Computed values

LiCa4B3N6 (Im-3m), face: (1 1 0) by r2SCAN+rVV10 -> surface energy of the lowest termination of (110) 1.20 J/m²